cinnabar (mercury(II) sulfide), P = 2 GPa by rev-vdW-DF2 (remark: doubtful: two programs disagree under rev-vdW-DF2) → electron band mass 0.75 m₀ [experimental value: HgS (zinc blende, F-43m) at ambient pressure: electron mass = 0.05 m_e]